| Crystal | Case | Functional | Remark | ¹⁷O QCC (C_Q) [MHz] | Quadrupolar asymmetry parameter η_Q |
|---|---|---|---|---|---|
| amorphous-phase InGaZnO4 | O atom (bonded to 2 In and 1 Ga; 3.53 Å from the defect) at interstitial H (charge -1; as a hydroxyl; nearest metals Ga at 2.6 Å, Zn at 2.6 Å, Zn at 2.8 Å, In at 2.9 Å and In at 3.1 Å) | r²SCAN | such values missed their lab check; a learned potential made the glass; metals trap two of the electrons, and in HSE06 such forms are almost never as stable as charge +1 | 5.52 | 0.26 |